Simulation summary

Calculations on an O atom (bonded to 1 In and 2 Ga; 3.52 Å from the defect) at an O vacancy holding two H (charge 0; as two H on metals; the missing O was bonded to 2 Ga and 1 Zn; nearest metals Ga at 1.7 Å, Ga at 1.9 Å, Zn at 3.4 Å, In at 3.9 Å and Ga at 4.1 Å) in low-density amorphous InGaZnO$_4$ (5.24 g/cm³) with LAK on r²SCAN geometries (remark: such values missed their lab check; a learned potential made the glass) yield a ¹⁷O quadrupole coupling constant (C_Q) of 5.28 MHz.